Computed values

rev-vdW-DF2 predicts that adsorbed H atom on CO-precovered Ir(211), CO precoverage 7.3 × 10¹⁴ cm⁻² (cell cross-section 1.09 nm^2) (remark: this method missed its lab check on clean surfaces; the layer rearranges into a lower form than its reference) has an E_f [reference species: H2(g)] of -0.50 eV and a change in adsorbate binding energy from the clean surface (positive = weakened, negative = strengthened) of 0.26 eV.
optB88-vdW//rev-vdW-DF2 predicts that SiH2Cl adsorbed on the CO-precovered (3.4 nm⁻²), Co/Si-terminated CoSi(100) surface (cell cross-section 1.17 nm^2) (remark: the same calculation in rev-vdW-DF2 missed its lab check on clean surfaces) has a ΔE_form with SiH4, HCl and H2 gases as the energy reference of -2.19 eV and a change in adsorbate binding energy from the clean surface (positive = weakened, negative = strengthened) of -0.07 eV.